compound; space group; system; theory; result
Al7BN8; Cm, no. 8; Ti_{Al}, an ordered alloy, on the 4b site with 4 N neighbours at a mean 1.90 Å; HSE06; "minimum Ti–N interatomic distance in charge state -2 2.00 Å; titanium displacement from the lattice site in the -2 charge state 0.30 Å"
w-indium mononitride; -; Ti_{In}; r²SCAN; "minimum Ti–N interatomic distance in charge state +1 1.95 Å; titanium displacement from the lattice site in the +1 charge state 0.01 Å"
Al7N8Sc; Cm, no. 8; Ti_{Al}, an ordered alloy, on the 2a site with 4 N neighbours at a mean 1.91 Å; r²SCAN; "minimum Ti–N interatomic distance in charge state +1 1.90 Å; titanium displacement from the lattice site in the +1 charge state 0.04 Å; minimum Ti–N interatomic distance in charge state 0 1.99 Å; titanium displacement from the lattice site in the 0 charge state 0.16 Å; minimum Ti–N interatomic distance in charge state -1 2.01 Å; titanium displacement from the lattice site in the -1 charge state 0.22 Å"
Al3N4Y; Cm, no. 8; Ti_{Al}, an ordered alloy, on the 2a site with 4 N neighbours at a mean 1.95 Å; DD-RSH-CAM; "minimum Ti–N interatomic distance in charge state +1 1.85 Å; titanium displacement from the lattice site in the +1 charge state 0.08 Å; minimum Ti–N interatomic distance in charge state 0 1.97 Å; titanium displacement from the lattice site in the 0 charge state 0.09 Å"
Al7InN8; Cm, no. 8; Ti_{i}, an ordered alloy; r²SCAN; "minimum Ti–N interatomic distance in charge state +4 1.86 Å; minimum Ti–N interatomic distance in charge state +3 1.89 Å; minimum Ti–N interatomic distance in charge state +2 2.06 Å; minimum Ti–N interatomic distance in charge state +1 2.19 Å"